Calculated properties

According to harmonic transition-state theory on rev-vdW-DF2, the reaction Rh(C2H4)2(acac)* → Rh(CH3C(O)CHC(CH2)O)(C2H4)2* + H* on Rh(211) precovered with 11.2 H per nm² (1.78 nm² cell, acac: acetylacetonate) (remark: this method missed its lab check on clean surfaces' barriers; may be too fast, as any rise to the separated fragments isn't counted) has a lg(k_fwd/s⁻¹) at 200 °C of 9.6, a lg(k_fwd/s⁻¹) at 300 °C of 10.1 and a lg(k_fwd/s⁻¹) at 400 °C of 10.5.

At the harmonic transition-state theory on RPBE//rev-vdW-DF2 level, the reaction Ni(acac)2* → Ni(acac)* + acac* on Ni/Si-terminated NiSi(111) precovered with 3.9 CH3 per nm² (1.54 nm² cell, acac: acetylacetonate) (remark: the path may rise further; a lower path may have been missed; only an estimate, as no saddle converged; may be too fast, as any rise to the separated fragments isn't counted; DFT didn't follow the whole path; the reactant is unbound in this method, so this means little) shows a lg(k_fwd/s⁻¹) at 200 °C of 9.7, a lg(k_fwd/s⁻¹) at 300 °C of 10.4 and a lg(k_fwd/s⁻¹) at 400 °C of 10.8.

According to harmonic transition-state theory on r2SCAN+rVV10//rev-vdW-DF2, *NH3 → *NH2 + *H on Ru(0001) predosed with chlorine to 6.9 atoms nm⁻² (in-plane cell area 1.02 nm²) (remark: the same calculation in rev-vdW-DF2 missed its lab check on clean surfaces' barriers) has a lg(k_fwd/s⁻¹) at 200 °C of -2.9, a lg(k_fwd/s⁻¹) at 300 °C of 0.0, a lg(k_fwd/s⁻¹) at 400 °C of 2.1, a log10 of the reverse rate coefficient in s⁻¹ per surface site at 300 °C, for unit coverages of the reacting species of 5.4 and a log10 of the probability of reaction per impinging gas molecule at 300 °C, provided the layer does not block it of -6.2.

At the harmonic transition-state theory on rev-vdW-DF2 level, *NH3 → *NH2 + *H on Mo(110) predosed with iodine to 6.2 atoms nm⁻² (in-plane cell area 1.12 nm²) (remark: this method missed its lab check on clean surfaces' barriers) shows a lg(k_fwd/s⁻¹) at 200 °C of 3.6, a lg(k_fwd/s⁻¹) at 300 °C of 5.1, a lg(k_fwd/s⁻¹) at 400 °C of 6.2 and a log10 of the reverse rate coefficient in s⁻¹ per surface site at 300 °C, for unit coverages of the reacting species of 0.0.

According to harmonic transition-state theory on optB88-vdW//rev-vdW-DF2, dissociation of adsorbed CH3NC(CH3)NCH2 into CH3NC(CH3)NCH* and H* on Al-terminated NiAl(100) (remark: the same calculation in rev-vdW-DF2 missed its lab check on barriers) has a lg(k_fwd/s⁻¹) at 200 °C of 3.4, a lg(k_fwd/s⁻¹) at 300 °C of 5.0, a lg(k_fwd/s⁻¹) at 400 °C of 6.1, a log10 of the reverse rate coefficient in s⁻¹ per surface site at 300 °C, for unit coverages of the reacting species of 6.3 and a log10 γ at 300 °C, γ = reaction probability per gas-surface collision of 0.0.

At the harmonic transition-state theory on rev-vdW-DF2 level, dissociation of adsorbed SiH2I2 into adsorbed SiH2I and adsorbed I on Ni-terminated δ-Ni2Si(100), axes ordered b < a < c, at a CH2CHCH2 precoverage of 2.9 nm⁻² (in-plane cell area 1.05 nm²) (remark: this method missed its lab check on clean surfaces' barriers; the layer rearranges into a higher form than its reference, and a lower one may exist; it may split as it lands; the barrier may be too high, as the path starts above the reactants' lowest state; the saddle has no imaginary mode on a rigid slab; the barrier may be too low, as DFT didn't follow the whole path) shows a lg(k_fwd/s⁻¹) at 200 °C of 2.5, a lg(k_fwd/s⁻¹) at 300 °C of 4.2 and a lg(k_fwd/s⁻¹) at 400 °C of 5.4.

At the harmonic transition-state theory on optB88-vdW//rev-vdW-DF2 level, the reaction Al(CH3)2Cl* → Al(CH3)Cl* + CH3* on Al/Sc-terminated Al3Sc(111) precovered with 5.2 I per nm² (1.16 nm² cell) (remark: the same calculation in rev-vdW-DF2 missed its lab check on clean surfaces' barriers; the layer rearranges into a higher form than its reference, and a lower one may exist; may be too fast, as any rise to the separated fragments isn't counted) shows a lg(k_fwd/s⁻¹) at 200 °C of 2.6, a lg(k_fwd/s⁻¹) at 300 °C of 4.2 and a lg(k_fwd/s⁻¹) at 400 °C of 5.3.

At the harmonic transition-state theory on RPBE//rev-vdW-DF2 level, Ir(CH2CHCHCH2)(a) → Ir(CH2CHCHCH)(a) + H(a) on the Ir(100) facet shows a lg(k_fwd/s⁻¹) at 200 °C of 7.4, a lg(k_fwd/s⁻¹) at 300 °C of 8.4, a lg(k_fwd/s⁻¹) at 400 °C of 9.1 and a log10 of the reverse rate coefficient in s⁻¹ per surface site at 300 °C, for unit coverages of the reacting species of 7.3.

According to harmonic transition-state theory on r2SCAN+rVV10//rev-vdW-DF2, the reaction MoH2* → MoH* + H* on Mo/Si-terminated tetragonal MoSi2(110) (remark: the same calculation in rev-vdW-DF2 missed its lab check on barriers) has a lg(k_fwd/s⁻¹) at 200 °C of 1.9, a lg(k_fwd/s⁻¹) at 300 °C of 3.9, a lg(k_fwd/s⁻¹) at 400 °C of 5.3 and a log10 of the reverse rate coefficient in s⁻¹ per surface site at 300 °C, for unit coverages of the reacting species of 11.0.

At the harmonic transition-state theory on RPBE//rev-vdW-DF2 level, the reaction Si3H8* → SiH3SiHSiH3* + H* on Si-terminated CoSi2(111) precovered with 1.3 iPr-amd per nm² (1.49 nm² cell, iPr-amd: N,N'-diisopropylacetamidinate) (remark: the reactant is unbound in this method, so this means little) shows a lg(k_fwd/s⁻¹) at 200 °C of -9.3, a lg(k_fwd/s⁻¹) at 300 °C of -5.7 and a lg(k_fwd/s⁻¹) at 400 °C of -3.1.

At the harmonic transition-state theory on optB88-vdW//rev-vdW-DF2 level, the reaction Cu(hfac)(cod)* → Cu(hfac)* + cod* on Al-terminated θ-CuAl2(001) precovered with 3.8 CH3 per nm² (1.83 nm² cell, cod: 1,5-cyclooctadiene, hfac: hexafluoroacetylacetonate) (remark: the same calculation in rev-vdW-DF2 missed its lab check on clean surfaces' barriers; the surface itself rearranges; a bond is so stretched that an adsorbate may be little more than its pieces; an adsorbed state may be short-lived; it may split as it lands; the saddle has no imaginary mode on a rigid slab; the search may have missed a lower arrangement of the layer; may be too fast, as any rise to the separated fragments isn't counted; further bonds break past the saddle) shows a lg(k_fwd/s⁻¹) at 200 °C of 3.9, a lg(k_fwd/s⁻¹) at 300 °C of 5.5 and a lg(k_fwd/s⁻¹) at 400 °C of 6.6.

According to harmonic transition-state theory on r2SCAN+rVV10//rev-vdW-DF2, the dissociation of Al(CH3CH(CH2)CH3)3F* into Al(CH3CH(CH2)CH3)3* and F* on Al/Ru-terminated RuAl(110) (remark: the same calculation in rev-vdW-DF2 missed its lab check on barriers; the slab's lower magnetic state isn't used) has a lg(k_fwd/s⁻¹) at 200 °C of 7.9, a lg(k_fwd/s⁻¹) at 300 °C of 8.7, a lg(k_fwd/s⁻¹) at 400 °C of 9.2 and a log10 of the reverse rate coefficient in s⁻¹ per surface site at 300 °C, for unit coverages of the reacting species of 5.9.

At the harmonic transition-state theory on r2SCAN+rVV10//rev-vdW-DF2 level, the reaction NH3* + F* → NH2* + HF* on Si-terminated ZrSi2(021) (axes c < a < b) (remark: the same calculation in rev-vdW-DF2 missed its lab check on barriers) shows a log10 of the forward rate coefficient in s⁻¹ per surface site at 200 °C, for unit coverages of the reactants of 2.3, a log10 of the forward rate coefficient in s⁻¹ per surface site at 300 °C, for unit coverages of the reactants of 4.1, a log10 of the forward rate coefficient in s⁻¹ per surface site at 400 °C, for unit coverages of the reactants of 5.4 and a log10 of the reverse rate coefficient in s⁻¹ per surface site at 300 °C, for unit coverages of the reacting species of 8.0.